Simulation summary

Calculations on the reaction Co(acac)* + H* → Co* + Hacac* on Co/Si-terminated CoSi(100) (Hacac: acetylacetone (enol), acac: acetylacetonate) with harmonic transition-state theory on r2SCAN+rVV10//rev-vdW-DF2 (remark: the same calculation in rev-vdW-DF2 missed its lab check on barriers; the energy of spin polarization is rev-vdW-DF2's; may be too high, as its change with spin is borrowed; the saddle is only one stage's, and another may be higher; DFT didn't follow the whole path; the slab's lower magnetic state isn't used) yield a log10 of the forward rate constant in s⁻¹ (200 °C, per site at unit coverages) of -9.6, a log10 of the forward rate constant in s⁻¹ (300 °C, per site at unit coverages) of -5.7, a log10 of the forward rate constant in s⁻¹ (400 °C, per site at unit coverages) of -3.0 and a log10 of the backward rate constant in s⁻¹ (300 °C, per site at unit coverages) of 3.9.